DFT results

When rhombohedral Bi2Te2S in R-3m is calculated with PBE+D3(BJ), the lowest zone-centre optic mode frequency (negative when imaginary) is 40.85 cm^-1. When Ni3Co4 in I4/mmm is calculated with MACE-MPA-0 (machine-learned potential), the lowest zone-centre optic mode frequency (negative when imaginary) is 98.28 cm^-1. We ran optB88-vdW on hcp Li in P63/mmc (+2.4% biaxial strain in the (11-20) plane) and found that its lowest zone-centre optic mode frequency (negative when imaginary) is 124.7 cm^-1. When tetragonal LiAgF2 in I-42d is calculated with DFT (PBE), the lowest zone-centre optic mode frequency (negative when imaginary) is 23.56 cm^-1, the orientationally averaged electronic relative permittivity εr,∞ is 2.795 and the mean long-wavelength refractive index is 1.672. We ran DFT (PBEsol) on cubic LiCaZn2 in F-43m and found that its lowest zone-centre optic mode frequency (negative when imaginary) is 104.6 cm^-1. When R8 Si in R-3 (biaxial ε∥ = +1%, (0001) plane) is calculated with spline MEAM (force field) (remark: doubtful: this method may have relaxed the cell to another structure than the given one), the lowest zone-centre optic mode frequency (negative when imaginary) is 97.18 cm^-1. When rhombohedral MgZnO2 in R-3m (biaxial ε∥ = -1.5%, (0001) plane) is calculated with rigid-ion Morse (force field), the lowest zone-centre optic mode frequency (negative when imaginary) is 207.0 cm^-1. We ran PBE+D3 on Al3InP4 in P-43m (+1% biaxial strain in the (001) plane, other dimensions held) and found that its lowest zone-centre optic mode frequency (negative when imaginary) is 100.1 cm^-1. We ran DFT (PBE) on cubic BaZrO3 (biaxial ε∥ = +0.8%, (110) plane) and found that its lowest zone-centre optic mode frequency (negative when imaginary) is 89.22 cm^-1 and its orientationally averaged electronic relative permittivity εr,∞ is 4.880. As measured, unstrained BaZrO3 (Pm-3m) has an electronic permittivity of 4. We ran DFT (r2SCAN) on MgPb2TeO6 in Fm-3m (+1.5% biaxial strain in the (001) plane) and found that its lowest zone-centre optic mode frequency (negative when imaginary) is -114.0 cm^-1. We ran MACE-MPA-0 (machine-learned potential) on tetragonal YIn2AlN4 in I4/mmm and found that its lowest zone-centre optic mode frequency (negative when imaginary) is -340.5 cm^-1. When GeSi5 in Pmma (at 4.5 GPa) is calculated with GFN1-xTB (tight binding), the lowest zone-centre optic mode frequency (negative when imaginary) is 67.55 cm^-1. When rhombohedral HgZnSTe in R3m is calculated with SevenNet-0 (machine-learned potential), the lowest zone-centre optic mode frequency (negative when imaginary) is 41.77 cm^-1. We ran MACE-MPA-0 (machine-learned potential) on rhombohedral CoAsO3 in R3c (remark: doubtful: it relaxed to a cell whose proportions differ from the given one's by over 8%) and found that its lowest zone-centre optic mode frequency (negative when imaginary) is -77.96 cm^-1. We ran DFT (PBE) on trigonal GaAlAs2 in P3m1 and found that its lowest zone-centre optic mode frequency (negative when imaginary) is 63.30 cm^-1. We ran DFT-LDA on trigonal GaAlP2 in P3m1 (+3% axial strain in the [0001] direction) and found that its lowest zone-centre optic mode frequency (negative when imaginary) is 93.22 cm^-1 and its orientationally averaged electronic relative permittivity εr,∞ is 9.556. We ran DFT (PBE) on a sheet of PbCl2 and found that its lowest zone-centre optic mode frequency (negative when imaginary) is 71.90 cm^-1. We ran DFT-LDA on orthorhombic Na2WO4 in Cmcm and found that its lowest zone-centre optic mode frequency (negative when imaginary) is 19.78 cm^-1. When beta-MoGe2 in I4/mmm (+1% biaxial strain in the (001) plane) is calculated with DFT (PBEsol), the lowest zone-centre optic mode frequency (negative when imaginary) is 179.8 cm^-1. We ran DFT-LDA on chalcopyrite CuInSe2 in I-42d (at 2 GPa) and found that its lowest zone-centre optic mode frequency (negative when imaginary) is 53.98 cm^-1. We ran SevenNet-l3i5 (machine-learned potential) on orthorhombic V7WCN5 in Amm2 and found that its lowest zone-centre optic mode frequency (negative when imaginary) is -102.1 cm^-1. We ran rigid-ion Morse (force field) on ilmenite-type MgGeO3 in R-3 and found that its lowest zone-centre optic mode frequency (negative when imaginary) is 201.8 cm^-1. When tetragonal SiGe in I-4m2 (+3% axial strain in the [110] direction) is calculated with DFT (PBEsol), the lowest zone-centre optic mode frequency (negative when imaginary) is 78.04 cm^-1. When CrPtAs in P-62m is calculated with SevenNet-0 (machine-learned potential), the lowest zone-centre optic mode frequency (negative when imaginary) is -48.98 cm^-1. We ran PET-MAD-S 1.6+D3(BJ) (machine-learned potential) on Ru4Ge3Sn in R3 and found that its lowest zone-centre optic mode frequency (negative when imaginary) is 101.7 cm^-1. We ran DFT (PBEsol) on cubic Li3Bi (biaxial ε∥ = -1.2%, (001) plane) and found that its lowest zone-centre optic mode frequency (negative when imaginary) is 162.2 cm^-1. When beta-Si3N4 in P6_3/m (+1.5% axial strain in the [0001] direction) is calculated with non-SCC DFTB (tight binding), the lowest zone-centre optic mode frequency (negative when imaginary) is 132.6 cm^-1. When hexagonal TaW2CN2 in P-6m2 is calculated with PET-OMAD-S (machine-learned potential), the lowest zone-centre optic mode frequency (negative when imaginary) is 116.8 cm^-1. We ran MACE-MPA-0 (machine-learned potential) on a freestanding sheet of WTe2 (under an in-plane biaxial strain of +1%) and found that its lowest zone-centre optic mode frequency (negative when imaginary) is 113.6 cm^-1. We ran PET-OMat-S (machine-learned potential) on rhombohedral NaAgCl2 in R-3m and found that its lowest zone-centre optic mode frequency (negative when imaginary) is 69.22 cm^-1. When rhombohedral H2TaNbO6 in R3 is calculated with MACE-MPA-0 (machine-learned potential), the lowest zone-centre optic mode frequency (negative when imaginary) is -1339 cm^-1. When CoAl3 in Pm-3m (+2.4% uniaxial strain along [111], other dimensions held) is calculated with SevenNet-l3i5 (machine-learned potential), the lowest zone-centre optic mode frequency (negative when imaginary) is 110.7 cm^-1.